{"formula": "monoclinic tantalum ditelluride", "sg": "C2/m", "case": "-3% strain applied along the [100] axis", "xc": "PBE+D3(BJ)", "maximum distance from Ta to its first-shell neighbors [Å]": 2.890, "average lateral strain [%]": 0.715}